Calculated properties

r²SCAN predicts that a Ga atom (bonded to 5 O; 3.50 Å from the defect) at interstitial H (charge -1; as H on metal; nearest metals Ga at 1.7 Å, In at 1.9 Å, In at 2.4 Å, Ga at 2.9 Å and Ga at 3.4 Å) in non-crystalline In-Ga oxide of metal composition In:Ga = 1:2 (remark: not checked against measurements; a learned potential made the glass; usually not the lowest form at this charge; without the cell's charged background, about 0.2 eV higher per unit of positive charge; with the core hole its sign may differ) has an initial-state Ga 1s core-level binding energy shift relative to the Ga average in the defect-free film of -0.14 eV and an initial-state contribution to the Ga 1s binding energy shift, referenced to the same atom with no defect present of -0.15 eV.
r²SCAN gives a Ga atom (bonded to 5 O; 3.09 Å from the defect) at interstitial H (charge -1; as a hydroxyl; nearest metals Ga at 2.5 Å, Ga at 2.5 Å, Ga at 2.8 Å, Ga at 2.9 Å and Ga at 3.1 Å) in amorphous Ga2O3 (remark: not checked against measurements; a learned potential made the glass; metals trap two of the electrons; without the cell's charged background, about 0.2 eV higher per unit of positive charge; with the core hole its sign may differ) an initial-state Ga 1s core-level binding energy shift relative to the Ga average in the defect-free film of -0.28 eV and an initial-state contribution to the Ga 1s binding energy shift, referenced to the same atom with no defect present of -0.40 eV.
r²SCAN predicts that a Ga atom (bonded to 4 O; to 5 O without the defect; 2.24 Å from the defect) at an O vacancy holding one H (charge -1; as H on metal; the missing O was bonded to 1 In and 2 Ga; nearest metals Ga at 1.6 Å, In at 1.7 Å, Ga at 2.2 Å, Ga at 3.3 Å and In at 3.4 Å) in non-crystalline In-Ga oxide of metal composition In:Ga = 1:5 (remark: not checked against measurements; a learned potential made the glass; metals trap two of the electrons, and in HSE06 such forms are almost never as stable as charge +1; includes a lasting rearrangement of the glass; without the cell's charged background, about 0.2 eV higher per unit of positive charge; with the core hole its sign may differ) has an initial-state Ga 1s core-level binding energy shift relative to the Ga average in the defect-free film of 0.62 eV and an initial-state contribution to the Ga 1s binding energy shift, referenced to the same atom with no defect present of 0.47 eV.
r²SCAN predicts that a Ga atom (bonded to 4 O; 3.56 Å from the defect) at an O vacancy (charge 0; the missing O was bonded to 2 Ga and 1 Zn; nearest metals Ga at 1.4 Å, Zn at 1.9 Å, Ga at 2.0 Å, Ga at 3.3 Å and Ga at 3.4 Å) in non-crystalline Ga-Zn oxide of metal composition Ga:Zn = 1:1 (remark: not checked against measurements; a learned potential made the glass; with the core hole its sign may differ) has an initial-state Ga 1s core-level binding energy shift relative to the Ga average in the defect-free film of -0.18 eV and an initial-state contribution to the Ga 1s binding energy shift, referenced to the same atom with no defect present of -0.13 eV.
r²SCAN gives a Ga atom (with a share of the trapped electrons; neighbours O at 1.85, 1.85 and 2.19 Å; nearest metal Zn at 2.39 Å; 2.82 Å from the defect) at interstitial H (charge -1; as a hydroxyl; nearest metals Ga at 2.5 Å, Zn at 2.5 Å, Ga at 2.5 Å, Ga at 2.7 Å and Ga at 2.8 Å) in non-crystalline Ga-Zn oxide of metal composition Ga:Zn = 2:1 (remark: not checked against measurements; a learned potential made the glass; metals trap two of the electrons; without the cell's charged background, about 0.2 eV higher per unit of positive charge; with the core hole its sign may differ) an initial-state Ga 1s core-level binding energy shift relative to the Ga average in the defect-free film of 0.05 eV and an initial-state contribution to the Ga 1s binding energy shift, referenced to the same atom with no defect present of -0.10 eV.
r²SCAN predicts that a Ga atom (bonded to 5 O; 3.95 Å from the defect) at an O vacancy holding one H (charge -1; as H on metal; the missing O was bonded to 2 In and 1 Ga; nearest metals Ga at 1.7 Å, In at 1.8 Å, In at 2.2 Å, Ga at 3.1 Å and Ga at 3.4 Å) in amorphous In-Ga-Zn oxide (In:Ga:Zn = 3:2:1) (remark: not checked against measurements; a learned potential made the glass; it may ionize in a larger cell; metals trap two of the electrons, and in HSE06 such forms are almost never as stable as charge +1; without the cell's charged background, about 0.2 eV higher per unit of positive charge; with the core hole its sign may differ) has an initial-state Ga 1s core-level binding energy shift relative to the Ga average in the defect-free film of -0.22 eV and an initial-state contribution to the Ga 1s binding energy shift, referenced to the same atom with no defect present of -0.10 eV.
r²SCAN predicts that a Ga atom (bonded to 4 O; 3.84 Å from the defect) at interstitial H (charge -1; as H on metal; nearest metals Ga at 1.6 Å, Ga at 2.1 Å, Ga at 2.5 Å, Ga at 3.0 Å and Ga at 3.7 Å) in non-crystalline Ga-Zn oxide of metal composition Ga:Zn = 5:1 (remark: not checked against measurements; a learned potential made the glass; usually not the lowest form at this charge; includes a lasting rearrangement of the glass; without the cell's charged background, about 0.2 eV higher per unit of positive charge; with the core hole its sign may differ) has an initial-state Ga 1s core-level binding energy shift relative to the Ga average in the defect-free film of -0.16 eV and an initial-state contribution to the Ga 1s binding energy shift, referenced to the same atom with no defect present of 0.02 eV.
r²SCAN gives a Ga atom (bonded to 4 O; 3.67 Å from the defect) at an O vacancy holding one H (charge -1; as H on metal; the missing O was bonded to 1 In, 1 Ga and 1 Zn; nearest metals Ga at 1.6 Å, Zn at 1.7 Å, In at 2.5 Å, Zn at 3.2 Å and Ga at 3.2 Å) in amorphous In-Ga-Zn-O (In:Ga:Zn = 1:2:1) (remark: not checked against measurements; a learned potential made the glass; metals trap two of the electrons, and in HSE06 such forms are almost never as stable as charge +1; without the cell's charged background, about 0.2 eV higher per unit of positive charge; with the core hole its sign may differ) an initial-state Ga 1s core-level binding energy shift relative to the Ga average in the defect-free film of -0.14 eV and an initial-state contribution to the Ga 1s binding energy shift, referenced to the same atom with no defect present of -0.12 eV.